First-principles data

1. CdZn<sub>2</sub>SeTe<sub>2</sub> (I-4m2): HSE06 hybrid DFT computed E<sub>g</sub>^dir 1.686 eV
2. Zr2GaSb3 (P-4m2), Zn substituting for Ga, 1 in 4: r2SCAN meta-GGA energy of substitution 0.4 eV
3. nine-layer rhombohedral BaRuO<sub>3</sub>, Rb substituting for Ba (site 1 of 2), 16.7% Rb: HSE06 hybrid DFT electronic DOS in a window of about ±0.4 eV centered on the Fermi energy 0.367 states/eV per atom
4. Ru<sub>3</sub>Rh<sub>2</sub>Co<sub>5</sub> (P3m1): r2SCAN meta-GGA formation enthalpy 0.1 eV per atom
5. beta-UNiO<sub>4</sub>, neutral O vacancy defect (next to 1 Ni and 2 U), 24-atom cell: DFT (PBEsol) mean radial shift ⟨Δr⟩ of the defect's first neighbours (negative if inward) 0.114 Å, largest atomic shift in the host crystal 0.572 Å
6. Ba<sub>2</sub>HgIn (Immm): r2SCAN meta-GGA volume 38 Å³/atom
7. Ir2NiO6 (P42/mnm), (100) surface, 6.6 Å film: DFT-LDA electronic DOS in a window of about ±0.2 eV centered on the Fermi energy 0.822 states/eV per atom, spin polarization around the Fermi energy -12.95 %, maximum atom-resolved spin moment 0.719 Bohr magnetons
8. Ag<sub>2</sub>GeTe<sub>3</sub> (010) surface (Cc), 6.7 Å film: DFT (PBEsol) surface energy σ 0.3 J/m^2
9. NbPtGe (001) surface (Pnma), 3.7 Å film: HSE06 hybrid DFT (remark: doubtful) WF 4.3 eV
10. TiNi3Ge2 (P63/mmc): HSE06 hybrid DFT electronic DOS in a window of about ±0.4 eV centered on the Fermi energy 0.490 states/eV per atom
11. Sc2MnPt9 (P4/mmm): HSE06 hybrid DFT maximum atom-resolved spin moment 4.351 Bohr magnetons
12. trirutile-type NiTa<sub>2</sub>O<sub>6</sub>, Sn substituting for Ni, 1 in 4: r2SCAN meta-GGA (remark: doubtful: the moment doesn't fit the electron count, so bands are partly filled on this k-mesh) total magnetic moment per cell 4.37 Bohr magnetons, maximum atom-resolved spin moment 1.544 Bohr magnetons
13. Ba<sub>5</sub>P<sub>4</sub> (001) surface (Cmce), 8.3 Å film: HSE06 hybrid DFT E<sub>vac</sub> − E<sub>VBM</sub> 2.4 eV
14. Mg<sub>5</sub>Rh<sub>6</sub>Bi (010) surface (Cmmm), 13.2 Å film: r2SCAN meta-GGA WF 4.3 eV
15. ordered ZrS<sub>0.5</sub>Se<sub>1.5</sub> (Pmn2<sub>1</sub>): rVV10 hole effective mass m<sub>h</sub>* harmonically averaged over directions 0.285 mₑ, Hill shear modulus 18.60 GPa, E<sub>Hill</sub> 47.39 GPa, Poisson's ratio (Voigt–Reuss–Hill average) 0.274
16. HgSbAs (11-20) surface (R3m), 7.8 Å film: HSE06 hybrid DFT (remark: doubtful: it includes the strain energy of another functional's geometry) surface energy σ 0.0 J/m^2
17. Be<sub>2</sub>HgZnTe<sub>4</sub> (P3m1): DFT (PBEsol) bulk modulus 51 GPa
18. Fe2Co3Si3 (Amm2): HISS computed bandgap 0.0 eV
19. AlB2-type TaB<sub>2</sub> (10-11) surface (P6/mmm), 4.1 Å film: r²SCAN+SOC electronic DOS in a window of about ±0.2 eV centered on the Fermi energy 0.218 states/eV per atom
20. Ba2SrReO6 (C2/m), (010) surface, 8.9 Å film: DFT (PBEsol) surface energy σ 0.9 J/m^2
21. V2Pd3 (I4/mmm), (110) surface, 3.8 Å film: HSE06 hybrid DFT electronic DOS in a window of about ±0.2 eV centered on the Fermi energy 0.701 states/eV per atom
22. AlB<sub>2</sub> (P6/mmm), O substituting for B, 2.08% O: DFT (PBEsol) electronic DOS in a window of about ±0.4 eV centered on the Fermi energy 0.129 states/eV per atom
23. La<sub>2</sub>Zn<sub>4</sub>Ga<sub>3</sub>Sn (P-4m2), neutral Zn interstitial, 30-atom cell: HSE06 hybrid DFT electronic DOS in a window of about ±0.4 eV centered on the Fermi energy 0.199 states/eV per atom
24. Al<sub>4</sub>N<sub>2</sub>AsP (Cc): r2SCAN meta-GGA mean separation ⟨d⟩ between phosphorus and its 4 closest neighbors 2.317 Å, mean separation ⟨d⟩ between arsenic and its 4 closest neighbors 2.364 Å
25. TiTaO4 (P2/c), (010) surface, 16.9 Å film: DFT (PBEsol) surface energy σ 1.4 J/m^2
26. In<sub>5</sub>NP<sub>2</sub>As<sub>2</sub> (010) surface (Cm), 6.1 Å film: HSE06 hybrid DFT computed E<sub>g</sub>^dir 1.546 eV
27. hexagonal Ti<sub>3</sub>Sn, Ga substituting for Sn, 1 in 6: vdW-DF2 electronic DOS in a window of about ±0.4 eV centered on the Fermi energy 1.357 states/eV per atom
28. CrPd<sub>5</sub>P (P4/mmm), neutral antisite P on the Cr sublattice, 28-atom cell: DFT-LDA electronic DOS in a window of about ±0.4 eV centered on the Fermi energy 0.622 states/eV per atom, spin polarization around the Fermi energy 61.08 %, total magnetic moment per cell 10.67 Bohr magnetons, maximum atom-resolved spin moment 3.145 Bohr magnetons
29. Au2In6Sn (P-3m1), (10-10) surface, 8.0 Å film: r2SCAN meta-GGA (remark: doubtful) electronic DOS in a window of about ±0.2 eV centered on the Fermi energy 0.366 states/eV per atom
30. VPd2Au (R3m): r2SCAN meta-GGA volume 15 Å³/atom
31. BaPdP (I41md), (100) surface, 8.7 Å film: rev-vdW-DF2 (remark: doubtful: it includes the strain energy of another functional's geometry) surface energy σ 0.9 J/m^2
32. InGa<sub>2</sub>AlSe<sub>4</sub> (P3m1), Pb substituting for Al (next to 1 In and 3 Se), 1 in 6: r²SCAN+rVV10 (remark: doubtful: it includes the strain energy of another functional's geometry) energy of substitution 1.7 eV